Computed values

HSE gives LaNa2SbTe3S (space group #6) a bulk modulus B0 of 27 GPa.
GAM gives N substituting for O (4-fold site) in NaMnGe2O6 (space group C2/c) (8.33% N) a theoretical HOMO-LUMO gap of 0.224 eV.
vdW-DF3-opt1 gives the ordered Hg0.5Zn0.5O(110) surface (space group #122) (film 7.0 angstroms in thickness) (remark: doubtful: it includes the strain energy of another functional's geometry) a surface energy per unit area of 0.6 J m⁻².
GGA-PBEsol predicts that a neutral Si vacancy (site 4 of 4) in Ge3Si (space group Pm) (64-atom cell, Si-rich) (remark: doubtful) has a ΔEf of 2.4 eV.
GGA-PBEsol gives PbCsSe3 (space group #2) (remark: doubtful) a directionally averaged hole effective mass (harmonic mean) of 0.375 m_e.
r²SCAN gives the (001) surface of TiGa (space group I41/amd) (9.6 Å film) an average distance from each atom to its closest neighbor of 2.603 Å, a distance between the top and bottom atomic planes of the slab of 7.068 Å and a separation of the closest pair of atoms of 2.583 Å.
HSE gives ordered Sr0.5Ca1.5Zn (space group #123) a theoretical band gap Eg of 0.0 eV.
HSE gives a neutral Zn vacancy in Ba2Zn2AsSbF2 (space group P4mm) (32-atom cell, from the pure elements) (remark: doubtful: it includes the strain energy of another functional's geometry) a ΔEf of 1.8 eV.
GGA-PBEsol predicts that the neutral Fe vacancy (V_Fe) (site 4 of 4) in NiFe15 (space group #221) (Ni-rich case, periodic cell with 32 atoms) has a ΔEf of 2.3 eV.
GGA-PBEsol gives the (110) surface of ScCrO4 (space group I41/amd) (9.5 Å film) a surface energy per unit area of 0.7 J m⁻².
DFT-LDA predicts that the AgAuPdLa(11-20) surface (space group #160) (film 11.5 angstroms in thickness) has a density of states N(E) averaged over approximately EF ± 0.2 eV of 0.448 states/eV per atom.
vdW-DF gives the GaYN2(11-20) surface (space group #156) (film 7.0 angstroms in thickness) an ionization energy of 3.6 eV.